| Formula | Space group | Theory | Remark | Alloy formation enthalpy from the P4/mmm parent compounds TiAuZn2 and TiAgZn2 [meV/atom] |
|---|---|---|---|---|
| Ti4AgAu3Zn8 | I4/mmm | PBEsol | doubtful: the cell and its end members may not have kept one structure | 2.391 |